## oxygen interstitial near the heterointerface of an amorphous Al2O3 film on amorphous In3GaZn2O8, 2.7 Å into the amorphous In3GaZn2O8 from interface 1, bonded to 1 In + 1 O + 1 Zn at charge +1, bonded to 2 Ga + 1 In at charge -2
HSE06 results
remark: one site in one model; this method missed its lab check
isotropic O-17 hyperfine coupling of the atom with the most spin (charge state -1): -47.7 MHz

## O interstitial near the Al2O3/Al0.25Ga0.75N(0001) interface, 3.8 Å into a-Al2O3, interface 1 = Ga-face (0001) Al0.25Ga0.75N in contact with Al2O3, 2 Al + 1 O bonding in the 0 charge state, 3 Al bonding in the -2 charge state
HSE06 results
remark: one site in one model; this method missed its lab check
isotropic O-17 hyperfine coupling of the atom with the most spin (charge state -1): -59.6 MHz

## O interstitial near the o-Hf0.5Zr0.5O2(100)/a-Al2O3 interface, 0.6 Å into the orthorhombic Hf0.5Zr0.5O2 from interface 1, bonded to 1 Hf + 1 O + 1 Zr at charge 0, bonded to 2 Al + 1 Hf + 1 Zr at charge -2
HSE06 results
remark: one site in one model; the defect moves or rebonds away from this site; this method missed its lab check
isotropic O-17 hyperfine coupling of the atom with the most spin (charge state -1): -49.7 MHz

## In-on-Si substitutional defect near the amorphous SiO2/amorphous InGaZnO4 heterointerface, distance to interface 1 = 0.2 Å, in a-SiO2, O coordination number 4
HSE06 results
remark: one site in one model; this method missed its lab check
isotropic O-17 hyperfine coupling of the atom with the most spin (charge state 0): -26.0 MHz